DFT results

ZnCdSnGeAs4 (P1); CAM-B3LYP (remark: doubtful: it includes the strain energy of another functional's geometry); energy relative to the composition-weighted average of ZnCdGe2As4 and ZnCdSn2As4 in their P1 forms: 6.920 meV per atom
triclinic Zn3Cd3Sn5GeAs12 (P1); r2SCAN+rVV10 (remark: doubtful: it includes the strain energy of another functional's geometry); energy relative to the composition-weighted average of ZnCdGe2As4 and ZnCdSn2As4 in their P1 forms: 4.378 meV per atom